Calculated properties

| Compound | Case | Theory | Remark | Stable charge across the gap of Si [e] |
|---|---|---|---|---|
| near-interface V_O at Si(001)/SiO2, interface model 2 | 0.2 angstroms inside the SiO2 (amorphous) from interface 1 | r2SCAN | one site in one model; shallow levels aren't counted | 0.00 |
| Si dangling bond (backed by two Si and one O) with added F near the interface of HfO2/nitrided SiO2 on Si(001) | 0.4 Å from the bottom SiO2/Si(001) interface (interface 4), on the Si side | HSE06 | one site in one model; shallow levels aren't counted; a lower structure may be missing | 0.00 |
| (001) silicon with a Si4O5N2 overlayer | Si dangling bond (backed by three Si, a model of the Pb1 centre) with added O near the interface, Si side of interface 2, d = 1.1 Å | TASK | one site in one model; shallow levels aren't counted; a lower structure may be missing; the passivant also bonds to other atoms | -1 |